Computed values

1. gaseous Zn(OAc)2⁺, doublet, rearranged, cation of: bis(acetato)zinc: ωB97X-D3(BJ) shortest Zn-O distance 1.904 Å
2. inward C diffusion at stepped Mo(321), 1.8 C atoms/nm², from its most stable site up to 2.15 Å deep to that 2.15 to 4.3 Å deep: RPBE + harmonic transition-state theory on rescaled rev-vdW-DF2 geometries and vibrations log10 of the rate constant in s⁻¹ (200 °C) -7.0, log10 of the rate constant in s⁻¹ (300 °C) -3.5, log10 of the rate constant in s⁻¹ (400 °C) -1.0